| Formula | Functional | Remark | Result |
|---|---|---|---|
| LaInO3/BaTiO3 heterojunction, strained to PrScO3 (001) | a dielectric-dependent hybrid+SOC | this method failed a lab check: barrier for electrons | electron barrier from the first layer into the second -1.64 eV |
| SiGe (96.875% Ge)/Si0.28125Ge0.59375Sn0.125 heterojunction, strained to Ge (001) | HSE06+SOC | - | electron barrier from the first layer into the second 0.0219 eV; hole barrier from the first layer into the second 0.00794 eV; theoretical first layer's gap 0.733 eV; theoretical second layer's gap 0.763 eV |
| InGaAs (25% In)/GaAs heterojunction, strained to In0.25Ga0.75As (001) | HSE06+SOC | - | electron barrier from the first layer into the second 0.204 eV; hole barrier from the first layer into the second -0.0592 eV; theoretical first layer's gap 0.883 eV; theoretical second layer's gap 1.03 eV |
| In0.5Al0.1875Ga0.3125As/InP heterojunction, strained to InP (001) | HSE06+SOC | - | electron barrier from the first layer into the second 0.111 eV; hole barrier from the first layer into the second 0.343 eV; theoretical first layer's gap 0.931 eV; theoretical second layer's gap 1.38 eV |
| SiSn (6.25% Sn)/SiGe (12.5% Ge) heterojunction, strained to Si (001) | HSE06+SOC | - | electron barrier from the first layer into the second 0.0527 eV; hole barrier from the first layer into the second 0.123 eV; theoretical first layer's gap 0.846 eV; theoretical second layer's gap 1.02 eV |
| In0.9375Ga0.0625As0.9375Sb0.0625/In0.3125Al0.1875Ga0.5As0.8125Sb0.1875 heterojunction, strained to In0.5Al0.5As (001) | HSE06+SOC | - | electron barrier from the first layer into the second 0.520 eV; hole barrier from the first layer into the second 0.148 eV; theoretical second layer's gap 0.885 eV |
| In0.9375Ga0.0625As0.9375Sb0.0625/In0.625Al0.375As0.75Sb0.25 heterojunction, strained to InAs (001) | HSE06+SOC | - | electron barrier from the first layer into the second 0.549 eV; hole barrier from the first layer into the second -0.0385 eV; theoretical first layer's gap 0.202 eV; theoretical second layer's gap 0.713 eV |
| ZnS/ZnSe on ZnS0.5Se0.5(110) | HSE06+SOC | - | electron barrier from the first layer into the second 0.0406 eV; hole barrier from the first layer into the second -0.761 eV; theoretical first layer's gap 3.05 eV; theoretical second layer's gap 2.33 eV |
| ZnSe/HgZnS (56.25% Hg) heterojunction, strained to ZnSe (001) | HSE06+SOC | - | electron barrier from the first layer into the second -1.15 eV; hole barrier from the first layer into the second 0.222 eV; theoretical first layer's gap 2.32 eV; theoretical second layer's gap 1.40 eV |
| GaN/AlGaN (37.5% Al) heterojunction, strained to GaN (0001) | HSE06+SOC | - | electron barrier from the first layer into the second 0.416 eV; theoretical first layer's gap 3.22 eV; theoretical second layer's gap 3.88 eV |
| In0.1875Al0.4375Ga0.375As/GaAsP (18.75% P) heterojunction, strained to GaAs (001) | HSE06+SOC | - | electron barrier from the first layer into the second -0.119 eV; hole barrier from the first layer into the second -0.112 eV; theoretical first layer's gap 1.69 eV; theoretical second layer's gap 1.46 eV |
| PbZr0.75Sn0.25O3/LaScO3 on Ba0.5Sr0.5Zr0.5Sn0.5O3(001) | a dielectric-dependent hybrid+SOC | this method failed a lab check: barrier for electrons | electron barrier from the first layer into the second 1.84 eV |
| β-Al0.75Ga1.25O3/β-Al1.25In0.25Ga0.5O3 on β-Al1.5Ga0.5O3(−201) | a dielectric-dependent hybrid+SOC | - | electron barrier from the first layer into the second 0.0790 eV; theoretical first layer's gap 6.10 eV; theoretical second layer's gap 6.08 eV |
| SrHfO3/Ba0.5Pb0.5HfO3 on BaSnO3(001) | a dielectric-dependent hybrid+SOC | this method failed a lab check: barrier for electrons | electron barrier from the first layer into the second -0.876 eV |
| Ba0.5Pb0.5HfO3/BaSnO3 heterojunction, strained to BaSnO3 (001) | a dielectric-dependent hybrid+SOC | this method failed a lab check: barrier for electrons | electron barrier from the first layer into the second -2.32 eV |
| Al0.5Ga0.5As0.5625P0.4375/InAlP (18.75% In) heterojunction, strained to GaP0.5625Sb0.4375 (001) | HSE06+SOC | - | electron barrier from the first layer into the second -0.266 eV; hole barrier from the first layer into the second 0.436 eV; theoretical first layer's gap 1.72 eV; theoretical second layer's gap 1.89 eV |